Calculated properties

Crystal & Symmetry & System & Functional & Remark & Result \\
\hline
orthorhombic Re2VNbB4 & Amm2 & - & PET-OMAD-S (machine-learned potential) & - & Hill shear modulus 162.8 GPa; Young's modulus (Voigt–Reuss–Hill average) 410.6 GPa; largest normal-mode wavenumber at the simulation cell's Brillouin-zone center 795.6 1/cm; Voigt-Reuss-Hill Poisson ratio ν_VRH 0.261; aggregate compressional wave velocity VP 6.555 km s⁻¹; aggregate shear-wave velocity VS 3.727 km s⁻¹ \\
L12 Co3Ti & Pm-3m & - & DFT (LDA) & - & total magnetic moment per atom 0.00 μ_B/atom \\
orthorhombic NiRh2W & Amm2 & - & hybrid DFT (HSE06) & - & volume 13.2 Å³ per atom \\
tetragonal HgAgPd2 & P4/mmm & - & DFT (r2SCAN) & - & density of states N(E) averaged over approximately EF ± 0.4 eV 0.249 states/eV per atom \\
orthorhombic PtCoRuV & Pmmm & - & RPA@r2SCAN & - & formation energy per atom -0.30 eV per atom \\
monoclinic ZrHfTeSe & Pm & m/n superlattice, m = 1, n = 1 & MACE-MPA-0 (machine-learned potential) & - & bulk modulus 96 GPa \\
tetragonal In4AgNi & P4/nbm & m/n superlattice, m = 1, n = 1 & hybrid DFT (HSE06) & - & calculated band gap 0.00 eV \\
Sb2SSe2 & - & 2D sheet & HSE06+D3 & - & calculated minimum direct band gap 1.207 eV \\
tetragonal PbSnBa2O6 & P4/mmm & m/n superlattice, m = 1, n = 1 & DFT (PBEsol) & - & bulk modulus 128 GPa \\
tetragonal CoNbTa & P4/mbm & m/n superlattice, m = 1, n = 1 & DFT (r2SCAN) & - & formation energy per atom -0.15 eV per atom \\
orthorhombic SnSb & Pmna & m/n superlattice, m = 2, n = 2 & DFT (r2SCAN) & doubtful: the k-mesh, or the interpolation on it, may be too coarse & a 6.000 angstrom; lattice parameter b 11.94 angstrom; lattice parameter c 3.170 angstrom \\
monoclinic Hg2Zn3MgS2Se4 & Cm & - & PET-OMAD-S (machine-learned potential) & - & formation energy per atom -0.63 eV per atom \\
trigonal CVMo & P-3m1 & m/n superlattice, m = 2, n = 2 & RPA@r2SCAN & - & formation energy per atom -0.31 eV per atom \\
monoclinic BaSiGe & P2/c & m/n superlattice, m = 2, n = 2 & DFT (r2SCAN) & - & volume 26.7 Å³ per atom \\
hexagonal Co6Nb4SiGe & P-6m2 & m/n superlattice, m = 2, n = 2 & DFT (PBEsol) & - & formation energy per atom -0.46 eV per atom \\
rhombohedral Sc4Te2SeS & R3m & m/n superlattice, m = 2, n = 2 & DFT (PBEsol) & - & density of states N(E) averaged over approximately EF ± 0.4 eV 0.395 states/eV per atom \\
monoclinic Bi2Sn4RbCs3Sb2 & Pm & m/n superlattice, m = 2, n = 2 & MACE-MPA-0 (machine-learned potential) & - & Hill shear modulus 8.89 GPa; Young's modulus (Voigt–Reuss–Hill average) 22.74 GPa; Voigt-Reuss-Hill Poisson ratio ν_VRH 0.279; aggregate compressional wave velocity VP 2.330 km s⁻¹; aggregate shear-wave velocity VS 1.290 km s⁻¹; elastic Debye temperature θD 123.1 K \\
trigonal Ag2CaSrAsP & P-3m1 & m/n superlattice, m = 2, n = 2 & DFT (r2SCAN) & - & bulk modulus 61 GPa \\
TiNbW2C3 & Cm & 1 + 1 superlattice & DFT (r2SCAN) & - & mass per unit volume 11.13 g/cm^3; average nearest-neighbour interatomic distance 2.112 angstrom; a 10.19 angstrom; lattice parameter b 3.074 angstrom; lattice parameter c 5.291 angstrom; conventional-cell β 101.4 degrees \\
orthorhombic Ir2Ru4Zr3Hf3 & Pmma & m/n superlattice, m = 2, n = 2 & hybrid DFT (HSE06) & - & formation energy per atom -0.96 eV per atom \\
tetragonal MgSr3Se4 & P4/mmm & - & DFT (PBEsol) & - & mh* (harmonic average over directions) 0.405 m0; Hill shear modulus 29.89 GPa; Young's modulus (Voigt–Reuss–Hill average) 74.15 GPa; elastic modulus C11 84.11 GPa; elastic modulus C12 39.04 GPa; elastic modulus C13 18.12 GPa \\
monoclinic CuPdTe2Se2 & P2 & m/n superlattice, m = 4, n = 4 & SevenNet-0 (machine-learned potential) & - & volume 23.4 Å³ per atom \\
orthorhombic Mg2SeS & Pmc2_1 & m/n superlattice, m = 1, n = 1 & DFT (PBEsol) & doubtful & mh* (harmonic average over directions) 0.656 m0 \\
tetragonal Pd4Ni3Mo & P-4m2 & - & DFT (PBEsol) & - & formation energy per atom 0.01 eV per atom \\
tetragonal BaCsSb & P4/nmm & - & hybrid DFT (HSE06) & - & formation energy per atom -0.89 eV per atom \\
orthorhombic AgNb5 & Cmmm & - & WC & - & calculated band gap 0.00 eV \\
BaPt2CuAgAu & Cccm & 1 + 1 superlattice & PET-OMAD-S (machine-learned potential) & - & Hill shear modulus 41.21 GPa; Young's modulus (Voigt–Reuss–Hill average) 109.5 GPa; largest normal-mode wavenumber at the simulation cell's Brillouin-zone center 208.4 1/cm; Voigt-Reuss-Hill Poisson ratio ν_VRH 0.329; aggregate compressional wave velocity VP 3.555 km s⁻¹; aggregate shear-wave velocity VS 1.796 km s⁻¹ \\
LaScPd2In2 & P-3m1 & - & DFT (PBEsol) & - & density of states N(E) averaged over approximately EF ± 0.4 eV 0.682 states/eV per atom \\
Fe6AlGa & Pmmm & 3 + 3 superlattice & PET-OMat-S (machine-learned potential) & - & Hill shear modulus 42.32 GPa; Young's modulus (Voigt–Reuss–Hill average) 113.3 GPa; Voigt-Reuss-Hill Poisson ratio ν_VRH 0.339; aggregate compressional wave velocity VP 4.787 km s⁻¹; aggregate shear-wave velocity VS 2.362 km s⁻¹; elastic Debye temperature θD 346.6 K \\
orthorhombic Ag4Pd & Immm & - & EAM (force field) & - & Hill shear modulus 34.35 GPa; Young's modulus (Voigt–Reuss–Hill average) 93.20 GPa; largest normal-mode wavenumber at the simulation cell's Brillouin-zone center 174.5 1/cm; Voigt-Reuss-Hill Poisson ratio ν_VRH 0.356; aggregate compressional wave velocity VP 3.775 km s⁻¹; aggregate shear-wave velocity VS 1.783 km s⁻¹ \\
MoWFe6 & C2/m & 2 + 2 superlattice & EAM (force field) & - & volume 12.5 Å³ per atom \\
VPt & P4/mmm & - & TM & - & formation energy per atom -0.56 eV per atom \\